- barium diazenide (BaN2) in I4/mmm: DFT (PBEsol) DOS within ~0.2 eV of EF 0.564 states/eV per atom, mean carrier speed at the Fermi energy 5.432 10⁵ m/s, Voigt–Reuss–Hill shear modulus 27.20 GPa, Young's modulus E in the Hill approximation 71.74 GPa, single-crystal elastic constant C11 85.39 GPa, single-crystal elastic constant C12 64.91 GPa
- ordered GaP0.25As0.25Sb0.5 in R3m, 4.5 GPa: SevenNet-l3i5 (machine-learned potential) average volume per atom 23.9 A^3/atom